HfRh2Zn in P4/mmm, neutral Hf vacancy, 32-atom cell; HSE06; mean density of states in a window of roughly ±0.4 eV centred on E_F 0.231 states/eV per atom
inverse Heusler Fe2CoGe; PBEsol; mean density of states in a window of roughly ±0.4 eV centred on E_F 0.648 states/eV per atom; spin polarization near the Fermi level -0.43 %; largest single-site spin moment (m_max) 2.616 μ_B
monoclinic Hf3Zr3B3N2 in Cm; PET-OMat-S (machine-learned potential); bulk modulus K 165 GPa
rhombohedral Sn3Ge4 in R-3m, point defect As_Ge (site 2 of 4), 1 of 24 replaced; HSE06; mean density of states in a window of roughly ±0.4 eV centred on E_F 0.115 states/eV per atom